First-principles data

DFT-PBEsol predicts that neutral interstitial S (S_i) in CoAsS (Pmn21) (24-atom cell) has a largest host-atom relaxation distance of 0.432 Å.